Formula & Case & Functional & Remark & Result \\
\hline
M-phase (P21/c) ZrO$_{2}$ (001) film with 6 layers of metal ions and vacuum on both sides & O → 2 F substitution, 1 per 27 Å² on each side & r2SCAN+rVV10 & the same calculation in HSE06 missed its lab check; the k-mesh can miss a band edge & ionization energy from the bulk VBM averaged over both surfaces 7.71 eV \\
a free-standing (011) film of 8 cation layers cut from polar orthorhombic (Pca21) Hf0.5Zr0.5O2 & polar axis c, Hf and Zr in alternate planes, at +1.5% biaxial strain, with 1 × (OH⁻ added on the positive face and H⁺ added on the negative face) per 39 Å² cell & r2SCAN+rVV10 & the same calculation in HSE06 missed its lab check; sensitive to the arrangement of H; the k-mesh can miss a band edge & depth of the bulk valence band maximum below the vacuum level of the positive polar face 7.38 eV; bulk-referenced ionization potential of the negatively polarized surface 5.93 eV \\
a free-standing (100) film of 6 cation layers cut from antipolar orthorhombic (Pbca) HfO2 & indexed on a 10.0 × 5.2 × 5.0 Å cell, with 2 H2O taken up on each face per 26 Å² cell & HSE06 on r2SCAN+rVV10 geometries & this method missed its lab check; sensitive to the arrangement of H; the k-mesh can miss a band edge & ionization energy from the bulk VBM averaged over both surfaces 8.18 eV \\